amorphous HfO2 surface bearing 6.7 OH groups per nm², reaction O-H* + HfCp2Cl2 → O-Hf(C5H5)Cl2* + CpH (HfCp2Cl2 = dichlorobis(cyclopentadienyl)hafnium) at a full inhibitor layer of acetylacetone (enol) (bound by Hacac + OH* → C5H7O2* + H2O; 3.3 per nm²), less one molecule per cell,, 1.19 nm² surface unit cell; optB88-vdW//r²SCAN+rVV10 (remark: not checked against measurements; one patch of a glass that a learned potential made); ΔE_rxn (separated reactants → adsorbed products) 0.27 eV; reaction energy between isolated reactants and isolated products 0.07 eV
the gas-phase dissociative ionization e⁻ + MoCl(NCMe) → Mo(NCMe)⁺ (rearranged) + Cl + 2 e⁻, NCMe: acetonitrile; CCSD(T)//ωB97X-D3(BJ) (remark: not checked against measurements; a ground state's spin is unsure); thermochemical threshold at 0 K 10.12 eV
amorphous SiO2 with 4.1 OH per nm², Ge2H6 adsorbed, 1.45 nm² cell, gas at 10 Pa; transition-state theory on HSE06-D3(BJ)//r²SCAN+rVV10 (remark: not checked against measurements; one patch of a glass that a learned potential made; the slab has a lower form); log₁₀ of the equilibrium fractional surface coverage of the undissociated molecule at 250 °C, reactions excluded -5.7
amorphous Al2O3 surface bearing 7.2 OH groups per nm², reaction [C4H12NSi]* + Ru(tmm)(CO)3 → [C4H12NSi]Ru(tmm)(CO)2* + CO (Ru(tmm)(CO)3 = tricarbonyl(trimethylenemethane)ruthenium) at a full inhibitor layer of bis(dimethylamino)dimethylsilane (bound by SiMe2(NMe2)2 + H* → SiC4H12N* + C2H7N; 1.8 per nm²), less one molecule per cell,, 1.11 nm² surface unit cell, gas-phase pressure of 10 Pa; transition-state theory on rev-vdW-DF2//r²SCAN+rVV10 (remark: not checked against measurements; an unconfirmed saddle; one patch of a glass that a learned potential made; the slab has a lower form; with estimated vibrations); log10 k_fwd (k_fwd in s⁻¹, adsorbed reactant) at 250 °C -6.2
the ninth transition state in the aqueous cleavage of the Si-N bond of Si(NH2)2F-NHSiH3 (a cluster model of silicon nitride) by water (helped by H2SO4), 3 further explicit waters, etchant at 1 mol/L, its parts already together, associative path; at this point: Si-N breaks; ωB97M-V/SMD//B3LYP-D4; Wiberg bond order between the central Si and the leaving N 0.05; IAO partial charge of the central Si 1.90 e; q_IAO(leaving N) -1.03 e
beryllium–tantalum neutral-atom pair in isolation, energies in the center-of-mass system, collision at zero impact parameter, lowest state found; scalar-relativistic LDA (remark: not checked against measurements); r_min at 300 eV 0.575 Å; r_min at 1000 eV 0.3841 Å; r_min at 3000 eV 0.246 Å
Ag substituted at the Ta position in non-crystalline TaC, average over sites; DFT-r2SCAN (remark: not checked against measurements; a learned potential made the glass; some hops differ from the host atom's; other atoms move most in some hops; some hops don't start from their lowest state; only 2 sites gave a value; sites were chosen for an easy hop of the host's atom); relative activation energy for vacancy hopping vs Ta (barrier difference less binding) -1.17 eV
52° asymmetric boundary joining the (-8 -3 1) and (4 1 1) faces of two theta-CuAl2 grains; DFT-r2SCAN (remark: not checked against measurements); grain boundary energy 0.57 J/m2
copper–tungsten neutral-atom pair in isolation, interaction energy as a fraction of the bare internuclear repulsion, lowest state identified; scalar-relativistic r²SCAN (remark: not checked against measurements); ratio of the interatomic potential to the unscreened nuclear Coulomb repulsion at 0.35 Å 0.0860; ratio of the interatomic potential to the unscreened nuclear Coulomb repulsion at 0.4 Å 0.0662; ratio of the interatomic potential to the unscreened nuclear Coulomb repulsion at 0.45 Å 0.0520; ratio of the interatomic potential to the unscreened nuclear Coulomb repulsion at 0.5 Å 0.0414; ratio of the interatomic potential to the unscreened nuclear Coulomb repulsion at 0.6 Å 0.0265; ratio of the interatomic potential to the unscreened nuclear Coulomb repulsion at 0.7 Å 0.0167
boron arsenide (#216), γ-line for a rigid shift of 1/2[1-10] on the (111) plane, shuffle plane, 2% in-plane biaxial compression; LDA on r²SCAN geometries (remark: not checked against measurements); γus (normal and lateral relaxation) 2782 mJ/m²
Gd-doped wurtzite GaN with Gd on 33.3% of cation sites, unstressed, one Ga32Gd16N48 SQS, +P to −P along the lowest unconstrained path located, 48 f.u. switched; r²SCAN+rVV10 (remark: not checked against measurements); barrier height for polarization switching 49.4 meV per formula unit
gas-phase dissociation Ti(OtBu)2⁺ → Ti(OtBu)⁺ (rearranged) + OtBu; ωB97M-V//ωB97X-D3(BJ) (remark: not checked against measurements); ΔE_diss(0 K) 4.92 eV
vitreous Si4O5N2, reaction Si-O + H2O → Si-OH + H-O of one molecule with one Si-O bond, one representative Si–O–Si bridge (angle 124°, bond to be broken 1.62 Å), attacked Si linked to 3 O and 1 N, leaving O to 2 Si, molecule alongside but not yet reacted; r²SCAN+rVV10 (remark: a learned potential made the glass); net atomic charge on the attacked Si (Bader) 3.23 e; q_Bader(leaving O) -1.63 e; net Bader charge on the reacting molecule's O -1.27 e; atoms-in-molecules (AIM) net charge of the transferred hydrogen 0.63 e
Zn substituting for Sc at the Σ5 (210)[001] symmetric tilt grain boundary in L12 Al3Sc, one solute atom per 1.12 nm²; DFT-PBEsol (remark: not checked against measurements; the solute relaxes over 1 Å off that site); impurity segregation energy at the most favourable site with respect to a substitutional lattice site in bulk Al3Sc (negative = exothermic) -0.85 eV
monoclinic zirconium oxide, substitutional platinum on the zirconium site, in the q = 0 charge state; DFT-r2SCAN; Bader charge on a single O atom at 3.4 Å from the defect centre -1.30 e; Bader charge on a single Zr atom at 3.6 Å from the defect centre 2.67 e; Bader charge on a single O atom at 3.7 Å from the defect centre -1.30 e; Bader charge on a single Zr atom at 3.7 Å from the defect centre 2.65 e; Bader charge on a single Zr atom at 3.8 Å from the defect centre 2.66 e
In-Zn-O in the amorphous phase (In:Zn at. ratio 1:2), O atom (bonded to 1 In and 3 Zn; 2.83 Å from the defect) at an O vacancy (charge +2; the missing O was bonded to 2 In and 2 Zn; nearest metals In at 2.2 Å, Zn at 2.3 Å, Zn at 2.4 Å, In at 2.6 Å and Zn at 3.4 Å); HSE06 on r²SCAN geometries (remark: such values missed their lab check; a learned potential made the glass; includes a lasting rearrangement of the glass); ¹⁷O quadrupole coupling C_Q (eQV_zz/h) 2.09 MHz